Computed values

Ga6AlAsSb6 [R3m], neutral Al-on-Sb antisite (site 5 of 6), 42-atom cell, from the pure elements / GAM (remark: doubtful: it includes the strain energy of another functional's geometry) / ΔE_f: 2.51 eV
LaPt2Ge [Cmcm] / r²SCAN / density of states within about 0.2 eV of the Fermi energy: 0.642 states/eV per atom
ZrFeNi2Pd2 [Imm2] / LAK (remark: doubtful: it includes the strain energy of another functional's geometry) / formation energy: -0.14 eV per atom
Ga5AlN3As3 [P31m], (10-10) surface, 10.7 Å film / HSE / E_vac − E_VBM: 4.79 eV
InGa4BAs6 [Pm] / r²SCAN (remark: doubtful: the cell and its end members may not have kept one structure) / In5BAs6–Ga5BAs6 mixing energy (Pm endmembers as reference): 15.21 meV/atom
Mg2CdY3Au2Ag [Amm2] / HSE / density of states within about 0.4 eV of the Fermi energy: 0.608 states/eV per atom / Mg3Y3Au2Ag–Cd3Y3Au2Ag mixing energy (P-62m endmembers as reference): -9.429 meV/atom
Ag4SiO4 (silver orthosilicate) [P42/n] / HSE12s / theoretical E_g^dir: 2.437 eV
Li3TaO4 (lithium orthotantalate) [C2/m] / HSE / formation energy: -2.52 eV per atom